Calculated properties

Calculations on S4Se2TiV2 (space group No. 164) with rVV10 yield a N(E) within ~0.2 eV of E_F of 0.408 states/eV per atom, a spin polarization P close to the Fermi level of 19.78 %, a Voigt–Reuss–Hill shear modulus of 24.92 GPa, an aggregate Young's modulus Y (VRH) of 61.39 GPa, an elastic stiffness constant C11 of 110.8 GPa and an elastic stiffness constant C12 of 14.95 GPa.
With DFT (r2SCAN), we obtain for MnRhTe (space group No. 216) a N(E) within ~0.2 eV of E_F of 0.434 states/eV per atom, an average band velocity magnitude at E_F of 5.586 10⁵ m/s, a spin polarization P close to the Fermi level of 64.57 %, a Voigt–Reuss–Hill shear modulus of 29.12 GPa, an aggregate Young's modulus Y (VRH) of 80.51 GPa and an elastic stiffness constant C11 of 144.8 GPa.
Calculations on Ag2Pd3Sn2 (space group No. 160) (constrained to the Mg2Pd3Sn2 lattice) with r2SCAN+D3(BJ) yield a N(E) within ~0.2 eV of E_F of 0.296 states/eV per atom.
Calculations on CuSnY (space group No. 186) with HISS yield a N(E) within ~0.2 eV of E_F of 0.102 states/eV per atom.
With hybrid DFT (HSE06), we obtain for Au3Sc2Y (space group No. 123) a N(E) within ~0.2 eV of E_F of 0.509 states/eV per atom.
Calculations on ordered LaSb0.2P0.8 (space group No. 71) with hybrid DFT (HSE06) yield a N(E) within ~0.2 eV of E_F of 0.049 states/eV per atom.
Calculations on A15 BiNb3 with WC yield a N(E) within ~0.2 eV of E_F of 0.486 states/eV per atom.
With MS-PBEl, we obtain for Cu2GeHgS2Te2 (space group No. 42) a N(E) within ~0.2 eV of E_F of 0.092 states/eV per atom.
Calculations on NiSiTa (space group No. 189) (constrained to the ZrNiSi lattice) with WC yield a N(E) within ~0.2 eV of E_F of 0.856 states/eV per atom.
With OFR2, we obtain for Ti2Zn2InGa (space group P-6m2) a N(E) within ~0.2 eV of E_F of 0.340 states/eV per atom.
With DFT (r2SCAN), we obtain for A15 Nb3Sn (space group No. 223) (uniaxial ε_[111] = +2%, ε_⊥ = 0) a N(E) within ~0.2 eV of E_F of 1.362 states/eV per atom, an E_strained − E_unstrained of 4.806 meV/atom and a uniaxial tensile stress (negative in compression) of 3.752 GPa.
Calculations on Al2Cu2Ti (space group No. 139) with hybrid DFT (HSE06) yield a N(E) within ~0.2 eV of E_F of 0.302 states/eV per atom, a spin polarization P close to the Fermi level of -2.77 % and a maximum atom-resolved spin moment of 0.772 μ_B.
With hybrid DFT (HSE06), we obtain for Ca2GaGe (space group No. 38) a N(E) within ~0.2 eV of E_F of 0.211 states/eV per atom and an average band velocity magnitude at E_F of 5.941 10⁵ m/s.
With DFT (LDA), we obtain for IrNb2Ru5 (space group No. 38) (constrained to the V2Ru5Ir lattice) a N(E) within ~0.2 eV of E_F of 1.167 states/eV per atom.
With LAK, we obtain for Cd3Ir2 (space group No. 164) a N(E) within ~0.2 eV of E_F of 0.648 states/eV per atom.
With hybrid DFT (HSE06), we obtain for NiO3Y (space group No. 167) a N(E) within ~0.2 eV of E_F of 0.258 states/eV per atom.